formula, symmetry, case, method, remark, result
hexagonal Ge₃Si₃N₈, "P6̄, hexagonal", "substitutional aluminum on the germanium site, 8.33% Al", PBEsol, "doubtful: the moment doesn't fit the electron count, so bands are partly filled on this k-mesh", net μ_spin per cell 0.561 μ_B; largest atomic spin magnetic moment 0.147 μ_B
trigonal HgZn₃S₂Te₂, "P3m1, trigonal", "substitutional iodine on the tellurium site (site 1 of 4), 1 in 12", PBEsol, -, unit-cell parameter a 4.154 angstrom; lattice parameter c 27.23 angstrom; avg. dopant–NN distance (4 neighbors) 2.924 angstrom; volumetric strain based on volume per atom 1.389 %
trigonal HfZr₂CN₂, "P3̄m1, trigonal", "substitutional phosphorus on the carbon site, 1 in 4", PET-MAD-S 1.6 (machine-learned potential), -, ΔE_sub 1.2 eV
tetragonal SnS₂ (tin disulfide), "I4̄2d, tetragonal", "(110) slab, 13.6 Å film", PBEsol, -, E_surf 0.6 J/m2
trigonal SnSi₅C₆, "P3m1, trigonal", -, PBEsol, -, formation energy from the elements 0.0 eV per atom
monoclinic TaW, "C2/m, monoclinic", "(100) slab, 16.0 Å film", PBEsol, -, electronic density of states near the Fermi level (within about 0.2 eV) 0.820 states/eV per atom
TiO2, Fd-3m, "neutral Ti vacancy, 24-atom cell", r2SCAN+rVV10, -, net μ_spin per cell 4 μ_B; largest atomic spin magnetic moment 0.780 μ_B
CsSnI2Br perovskite, P4/mmm, -, r2SCAN, doubtful: the cell and its end members may not have kept one structure, mixing energy relative to CsSnI₃ and CsSnBr₃ in the Pm3̄m structure 3.177 meV/atom
rhombohedral Sc₄AlN₅, "R3̄m, rhombohedral", -, HSEsol, -, computed electronic band gap 0.9 eV
TiVSiGe, Cm, -, PBEsol, -, electronic density of states near the Fermi level (within about 0.4 eV) 0.676 states/eV per atom; mixing energy relative to TiVGe₂ and TiVSi₂ in the Pmm2 structure 11.46 meV/atom
2H-SiC, P63mc, "(10-10) surface, 13.3 Å film, hydrogen-capped", LDA, -, VBM depth below vacuum 5.1 eV
SiGe, Imm2, -, HSE06@PBE, -, computed minimum direct band gap 1.690 eV